First-principles data

- ilmenite lithium metaniobate, +2.25% uniaxial strain along [1-100]: vdW-DF-cx (remark: doubtful) electron effective mass 2.19 m_e
- monoclinic Tl2SnF2Cl4 [#12]: rev-vdW-DF2 hole mass (harmonic mean over directions) 0.793 m_e
- tetragonal LaCuSi [#129]: AM05+U+SOC density of states within about 0.2 eV of the Fermi level 0.646 states/eV per atom
- trigonal TaTiW2Co8 [#156]: PET-OMat-S (machine-learned potential) formation energy -0.1 eV/atom
- trigonal RhC6N6H3 [#162]: DFT-PBEsol electron effective mass 2.02 m_e
- LuMoN2 [R-3m], on the lattice of ScMoN2: r2SCAN+rVV10 density of states within about 0.2 eV of the Fermi level 0.330 states/eV per atom, mean Fermi velocity 5.283 10⁵ m/s
- FeGe2F6 [P-1], -3% biaxial strain in the (001) plane: LDA+U magnetic moment 0.4 μB/atom
- rhombohedral InBi2Se4 [#166]: optB88-vdW volume 29 Å³/atom
- trigonal CaMnF6 [#149]: PBEsol+U (remark: doubtful) hole mass (harmonic mean over directions) 3.443 m_e
- trigonal ZrPtSe2Te2 [#164]: DFT (r2SCAN) (remark: doubtful: it includes the strain energy of another functional's geometry) formation energy -1.0 eV/atom
- ZrPt2In5 [I4/mmm]: DFT (r2SCAN) (remark: doubtful: it includes the strain energy of another functional's geometry) formation energy -0.4 eV/atom
- trigonal NbSn2Se4Te2 [#156]: DFT (LDA) (remark: doubtful: it includes the strain energy of another functional's geometry) formation energy -0.2 eV/atom
- monoclinic Zr2Ti3Ge4 [#14]: PET-OMat-S (machine-learned potential) formation energy -0.8 eV/atom
- rhombohedral CdZnAsH [#166]: DFT (r2SCAN) volume 17 Å³/atom
- trigonal CoNiCl6 [#162], +1% uniaxial strain along [0001]: rev-vdW-DF2 lattice constant a 5.877 Å, lattice constant c 5.695 Å, density 3.220 g/cm³, mean distance to the nearest neighbour 2.247 Å, shortest distance from Co to its first shell of neighbours 2.240 Å, longest distance from Co to its first shell of neighbours 2.240 Å
- orthorhombic Eu2MgZnAl6 [#21], +3% biaxial strain in the (100) plane: DFT-PBEsol magnetic moment 1.4 μB/atom
- Na2GeBr3Cl2I [Cm]: DFT-PBEsol electron effective mass 0.47 m_e
- C4H4N8 [P21/c]: r2SCAN+D3(BJ) electron effective mass 1.65 m_e
- HoBi2O4Cl [P4/mmm]: DFT-PBEsol (remark: doubtful: the gap is so narrow that the bands may be inverted) electron effective mass 0.26 m_e
- cubic Zr4AsP3 [#221]: DFT-PBEsol (remark: without LO-TO splitting) highest zone-center phonon 327 cm-1
- trigonal NbSnS2Se2 [#164]: LDA+SOC theoretical band gap 0.0 eV
- triclinic Cu2ZnSnO4 [#1]: hybrid DFT (HSE06) formation energy -1.2 eV/atom
- tetragonal AgNaIn2Te4 [#121]: DFT (r2SCAN) volume 36 Å³/atom
- trigonal PbCdTe2 [#156]: DFT-PBEsol elastic constant C11 40.43 GPa, elastic constant C12 22.27 GPa, elastic constant C13 22.43 GPa, elastic constant C33 47.86 GPa, elastic constant C44 -17.87 GPa